DFT results

At the r2SCAN with independent particles and HSE06's gap, at 589 nm level, zinc-blende CuCl [F-43m] (on the r2SCAN structure) shows a n of 2.10 and a birefringence Δn of 0.000. In the lab, it shows a refractive index of 1.93 (visible light).

According to B3LYP, HoIr2 [Fd-3m] has a formation enthalpy of -1.0 eV per atom.